Computed values

r²SCAN predicts that Pca2₁ Hf0.5Zr0.5O2 with 6.25% La on cation sites and 3.12% H on anion sites (zero external stress, random alloy modelled by one Hf15Zr15La2O62H2 SQS) (remark: not checked against measurements) has a tr(ε_∞)/3 of 4.87.